Calculated properties

r2SCAN run on Ga1 N1, As substituting for Ga, net charge 0 e (remark: such values missed their lab check, which had only other elements) finished: initial-state Ga 2p BE shift vs. the perfect crystal (avg. of 6 atoms, 3.2 Å from defect center) = 0.27 eV, initial-state Ga 2p core-level binding energy shift relative to the pristine crystal, averaged over 3 atoms at 3.3 Å from the defect center (lower value of 2 inequivalent site types at that distance) = -0.26 eV, initial-state ΔEB(Ga 2p) w.r.t. perfect crystal (avg. of 2 atoms at r = 3.3 Å from defect center, higher-valued of 2 site types at this r) = 0.15 eV, Ga 2p EB(defective) − EB(pristine) in the initial-state picture for an atom 4.9 Å from the defect centre = -0.47 eV
r2SCAN run on beta-Ga2O3 (C2/m), C on O's site next to Cl on O's site, charge -1, on the O site with 4 Ga at 1.87 to 2.07 Å and the O site with 3 Ga at 1.84 to 1.94 Å (remark: such values missed their lab check, which had only other elements) finished: initial-state Ga 2p BE shift vs. the perfect crystal (avg. of 2 atoms, 1.7 Å from defect center) = -0.67 eV, Ga 2p EB(defective) − EB(pristine) in the initial-state picture for an atom 2.6 Å from the defect centre = -0.85 eV, Ga 2p EB(defective) − EB(pristine) in the initial-state picture for an atom 3.3 Å from the defect centre = -1.03 eV, Ga 2p EB(defective) − EB(pristine) in the initial-state picture for an atom 3.4 Å from the defect centre = 0.46 eV
r2SCAN run on zinc-blende GaAs (F-43m), As on Ga's site, charge +2 (remark: such values missed their lab check, which had only other elements; one k-point can split like atoms by about 0.3 eV) finished: initial-state Ga 2p BE shift vs. the perfect crystal (avg. of 9 atoms, 4.0 Å from defect center) = 0.53 eV, initial-state Ga 2p BE shift vs. the perfect crystal (avg. of 3 atoms, 4.1 Å from defect center) = 0.53 eV